DFT results

| crystal | space group | system | theory | remark | result |
|---|---|---|---|---|---|
| Mg and Hf co-doped wurtzite AlN (16.7% and 16.7% of cation sites, respectively) | - | (0001) film biaxially strained by 0%, one Al₃₂Mg₈Hf₈N₄₈ SQS, P reversal in 48 f.u., lowest path found, path unconstrained | HSE06 on r²SCAN+rVV10 geometries | - | theoretical band gap (at the transition state) 3.25 eV |
| amorphous indium-zinc oxide (2:1 In:Zn) | - | In atom (bonded to 4 O; 3.63 Å from the defect) at an O vacancy holding one H (charge -1; as H on metal; the missing O was bonded to 4 In; nearest metals In at 1.7 Å, In at 2.4 Å, In at 2.5 Å, In at 2.5 Å and Zn at 2.8 Å) | LAK on r²SCAN geometries | such values missed their lab check, which had only other elements; a learned potential made the glass; it may ionize in a larger cell; metals trap two of the electrons, and in HSE06 such forms are almost never as stable as charge +1; includes a lasting rearrangement of the glass | quadrupole coupling C_Q of ¹¹⁵In 299 MHz |
| zincblende SiGe | - | point defect Cd_Si, an ordered alloy, charge 0, spin 1, about C3v symmetry, nucleus: Si with 4 Ge at 2.40 Å, 5.96 Å from the atom with the most spin, mean of 6 alike | r²SCAN on HSE06 geometries | the ground state is unsure; probably depends on the cell's size; the isotropic part lacks core polarization | isotropic ²⁹Si hyperfine coupling a -3.91 MHz; axial ²⁹Si hyperfine coupling b (A∥ = a + 2b) -1.26 MHz |
| tetragonal copper dialuminide | I4/mcm | tungsten atoms randomly occupying aluminum lattice sites, defect-to-lattice-site ratio 2.9:100, corresponding to 4% of the aluminum positions | DFT-PBEsol | - | density of states at the Fermi level 0.36 states/(eV atom) |
| amorphous gallium-zinc oxide (1:5 Ga:Zn) | - | Zn atom (bonded to 5 O; 2.82 Å from the defect) at interstitial H (charge -1; as a hydroxyl; nearest metals Zn at 2.3 Å, Zn at 2.3 Å, Zn at 2.4 Å, Zn at 2.4 Å and Zn at 2.5 Å) | HSE06 on r²SCAN geometries | such values missed their lab check; a learned potential made the glass; it may ionize in a larger cell; metals trap two of the electrons, and in HSE06 such forms are almost never as stable as charge +1; includes a lasting rearrangement of the glass | quadrupole coupling C_Q of ⁶⁷Zn -13.2 MHz |
| HfO₂:Er (Pca2₁, 6.25% cation-site substitution, 1.56% of O sites vacant for charge balance) | - | coherent with the (111) plane of the polar phase at 0% biaxial strain, in its own most stable orientation, one SQS supercell (Hf₃₀Er₂O₆₃) | r²SCAN+rVV10 | - | volume per cation site 33.47 Å³; mean in-plane stress (positive if tensile) 0.2 GPa |
| low-cristobalite SiO₂(101) (single-silanol coverage: 4.9 nm⁻²) | - | band of the bend of CH bonded to two C (mixed with the C-C stretch of CH bonded to two C; the highest in wavenumber of 8 such; one mode per cell) at the reacting site after the step O-H* + SiPh(OMe)3 → O-SiPh(OMe)2* + MeOH, 1.6 nm² supercell | rev-vdW-DF2 | such values missed their lab check in r2SCAN+rVV10; the product may have lower forms | harmonic wavenumber 1421 cm-1 |
| Gd-doped tetragonal (P42/nmc) HfO₂ with Gd on 6.25% of cation sites and compensating vacancies on 1.56% of O sites | - | coherent with the (111) plane of the polar phase at +2% biaxial strain, in its own most stable orientation, one SQS supercell (Hf₃₀Gd₂O₆₃) | DFT-PBEsol | the same calculation in r2SCAN+rVV10 missed its lab check; the tetragonal cell is distorted, and is tetragonal only on average | energy relative to the polar Pca21 film 6.3 meV per formula unit |
| 4-cation-layer free-standing (110) slab of α-PbO₂-structured TiO₂ (Pbcn) | - | indexed with a = 4.5 Å, b = 5.5 Å, c = 4.9 Å, coverage of 2 HF per 35 Å² on each surface | r²SCAN+rVV10 | not checked against measurements; sensitive to the arrangement of H; the k-mesh can miss a band edge | electron affinity (from the bulk band edge, mean of both faces) 5.04 eV |
| cubic trinickel aluminide | Pm3̄m | I at a vacancy trap on the Al sublattice, nearest neighbors of I: 12 Ni | r²SCAN+rVV10 on rescaled r²SCAN geometries | not checked against measurements; run without spin, though r2SCAN would give the crystal moments; the lowest interstitial has a host atom off its site, which may take a high barrier to reach; in the undisturbed crystal it would dissolve less, bind to vacancies much more strongly and perhaps move faster; the small cell strains the interstitial, raising its energy | binding energy of interstitial I to the vacancy (positive if they attract, without zero-point energy) 6.71 eV; binding energy of interstitial I to the vacancy (positive if they attract, with zero-point energy from r2SCAN) 6.72 eV |
| single N atom on free-standing 1L h-BN with a one-ring hexavacancy | - | as landed | r²SCAN+rVV10 | - | net spin moment 1 μB |
| amorphous Al2O3 with 7.2 OH per nm² | - | C atom (bonded to 3 H and C; 2.3 Å above the adsorbate-free surface's top heavy atom) of intact adsorbed Hf(NEtMe)4, coverage 0.45 per nm² | PBEsol ΔSCF on r²SCAN+rVV10 geometries | its lab check passed, but had no case like this; one small patch, and a learned potential made the glass; the surface is metastable, as it has a lower form; at best metastable, as a reacted form is lower | core-level C 1s binding energy (from the vacuum level of the adsorbate-free surface, calibrated to one measured line) 289.64 eV |
| the aqueous cleavage of the Ge-N bond of GeF3-NH2 (a cluster model of the oxidised surface of a nitride of Ge) by OH⁻ | - | 3 further explicit waters, etchant at 1 mol/L, associative path | LC-ωPBE-D3(BJ)/SMD//B3LYP-D4 | this method missed its lab check | Gibbs energy of the fourth transition state relative to the separated reactants (Ge-N breaks, 25 °C) -80.9 kJ/mol; Gibbs energy of the product complex relative to the separated reactants (25 °C) -109.9 kJ/mol |
| reaction AlH3(N(CH3)3)* → AlH2(N(CH3)3)* + H* on Al-terminated RuAl(100) precovered with 1.9 dmbd per nm² | - | 1.61 nm² cell, dmbd: 2,3-dimethylbutadiene | RPBE//rev-vdW-DF2 | - | activation barrier from the adsorbed reactant 1.15 eV; energy of the transition state relative to the gas-phase reactant 0.17 eV |
| bare GaN(10-10) | - | surface Ga atom (bonded to H and 3 N; 0.2 Å above the adsorbate-free surface's top heavy atom) beside the adsorbed product of the step H2 → H* + H* (H2 dissociates at a bond to H), coverage 1.01 per nm² | HSE06 ΔSCF on r²SCAN+rVV10 geometries | its lab check passed, but had no case like this; the product may have lower forms | core-level Ga 2p3/2 binding-energy shift (relative to the substrate's own line) 0.27 eV |
| reaction Hf(N(CH3)2)3Cp(g) + SiH4(g) → HfSi(s) + 4 C2H4(g) + 3 HCN(g) + 4 H2(g) | - | - | rev-vdW-DF2 | this method missed its lab check, putting depositions too far uphill | electronic reaction energy 8.13 eV; reaction free energy with each gas at 1 bar (200 °C) 0.96 eV; reaction free energy with each gas at 1 bar (300 °C) -0.33 eV; reaction free energy with each gas at 1 bar (400 °C) -1.62 eV |